Simulation summary

indium aluminum antimonide InAl2Sb3 (space group C2), (1 0 0) slab, 13.3 Å thick; MS-PBEl; electron affinity χ 3.87 eV
antifluorite Mg2C, (1 1 0) slab, 15.3 Å thick; DFT (PBEsol); electron affinity χ 3.38 eV
HgGa4As4S (space group R3m), (11-20) surface, 6.0 Å film; HLE17; electron affinity χ 5.12 eV
Cd2STe (space group R3m), (11-20) slab, 6.5 Å thick; WC; electron affinity χ 3.92 eV
CsAgBr2 (space group P4/nmm), (001) surface, 10.1 Å film; HSE06 hybrid DFT; electron affinity χ 2.60 eV
TlSe-type GaInSe2 (space group I4/mcm), (1 0 0) slab, 4.1 Å thick; HSE06 hybrid DFT; electron affinity χ 5.35 eV
MoWSTe3 (space group P21/m), isolated sheet, 1 layer thick; HSEsol (remark: doubtful); electron affinity χ 3.95 eV
gold aluminum sulfide AuAlS2 (space group P2/c), (1 1 0) slab, 15.7 Å thick; DFT-LDA; electron affinity χ 5.10 eV